DFT results

Task: estimate the DFT-PBEsol result for RuCo2NiGe2 (space group P3m1) (on the lattice of RuCo2NiSi2).
Answer: avg. NN distance r_NN 2.360 Å and mean Ge-site bond distance (CN = 14) 2.602 Å

Q: What does DFT-r2SCAN give for Ag2F4O2Ru (space group C2/m) (-3% biaxial strain parallel to (010), zero out-of-plane strain)?
A: The avg. NN distance r_NN is 1.923 Å, the shortest F–neighbor distance in the first coordination shell is 1.976 Å and the distance from fluorine to the furthest atom in its first coordination sphere is 1.976 Å.

Q: What does DFT-r2SCAN give for AlCuS2 (space group P4_2/m) (cell parameters taken from CuAlSe2)?
A: The avg. NN distance r_NN is 2.183 Å and the mean S-site bond distance (CN = 3) is 2.245 Å.

Q: What does DFT-r2SCAN give for AsLaNNi2 (space group Cmcm) ([001]–[010] shear strain: +4.5%)?
A: The avg. NN distance r_NN is 2.156 Å, the shortest Ni–neighbor distance in the first coordination shell is 1.954 Å and the distance from nickel to the furthest atom in its first coordination sphere is 1.958 Å.

Q: What does DFT-r2SCAN give for Ru2AgCu5 (space group P3m1) (+3% uniaxial strain along [0001], other dimensions held)?
A: The avg. NN distance r_NN is 2.601 Å, the shortest Ru–neighbor distance in the first coordination shell is 2.631 Å and the distance from ruthenium to the furthest atom in its first coordination sphere is 2.986 Å.

Q: What does DFT-PBEsol give for B2PAs (space group P3m1) (+2.4% biaxial strain in the (0001) plane, other dimensions held)?
A: The avg. NN distance r_NN is 2.013 Å, the shortest B–neighbor distance in the first coordination shell is 1.976 Å and the distance from boron to the furthest atom in its first coordination sphere is 2.100 Å.

Task: estimate the DFT-PBEsol result for FeMnNbSc (space group P4_2/mmc) (+4.5% biaxial strain parallel to (001), zero out-of-plane strain).
Answer: avg. NN distance r_NN 2.716 Å, shortest Mn–neighbor distance in the first coordination shell 2.716 Å and distance from manganese to the furthest atom in its first coordination sphere 2.716 Å

Q: What does DFT-r2SCAN give for Hf3Pt6Ti (space group Amm2) (+1% biaxial strain parallel to (001), zero out-of-plane strain)?
A: The avg. NN distance r_NN is 2.732 Å, the shortest Ti–neighbor distance in the first coordination shell is 2.690 Å and the distance from titanium to the furthest atom in its first coordination sphere is 3.460 Å.

Q: What does DFT-r2SCAN give for Pb2STe (space group R3m) (+1% biaxial strain parallel to (0001), zero out-of-plane strain)?
A: The avg. NN distance r_NN is 3.108 Å, the shortest Te–neighbor distance in the first coordination shell is 3.249 Å and the distance from tellurium to the furthest atom in its first coordination sphere is 3.258 Å.

Task: estimate the r2SCAN+rVV10 result for alpha-OPb (space group P4/nmm) ([100]–[001] shear strain: +4.5%).
Answer: avg. NN distance r_NN 2.310 Å, shortest O–neighbor distance in the first coordination shell 2.310 Å and distance from oxygen to the furthest atom in its first coordination sphere 2.320 Å

Q: What does DFT-r2SCAN give for KPF6 (space group R-3) (+5.4% shear strain between [0001] and [11-20])?
A: The avg. NN distance r_NN is 1.769 Å, the shortest F–neighbor distance in the first coordination shell is 1.616 Å and the distance from fluorine to the furthest atom in its first coordination sphere is 1.620 Å.

Task: estimate the r2SCAN+D3(BJ) result for TiPt4S4Se6 (space group P3m1) (+6.75% shear strain between [1-100] and [0001]).
Answer: avg. NN distance r_NN 2.462 Å, shortest S–neighbor distance in the first coordination shell 2.401 Å and distance from sulfur to the furthest atom in its first coordination sphere 2.446 Å

Q: What does DFT-PBEsol give for FeGe2SeTe2 (space group C2/m) (remark: doubtful: the cell's symmetry or starting geometry may have kept it from a lower structure)?
A: The avg. NN distance r_NN is 2.711 Å.

Task: estimate the DFT-HSE06 result for AlLa2O6Sc (space group I4/m) (cell parameters taken from La2LuAlO6).
Answer: avg. NN distance r_NN 2.071 Å and mean Sc-site bond distance (CN = 6) 2.107 Å

Q: What does HSE06+D3 give for Cl2H5N (space group Imm2) ([010]–[001] shear strain: +3.6%)?
A: The avg. NN distance r_NN is 1.218 Å, the shortest N–neighbor distance in the first coordination shell is 1.026 Å and the distance from nitrogen to the furthest atom in its first coordination sphere is 1.032 Å.

Task: estimate the DFT-PBEsol result for Cu3Ti2 (space group I4/mmm) ([001]–[100] shear strain: +1.5%).
Answer: avg. NN distance r_NN 2.562 Å, shortest Ti–neighbor distance in the first coordination shell 2.591 Å and distance from titanium to the furthest atom in its first coordination sphere 3.090 Å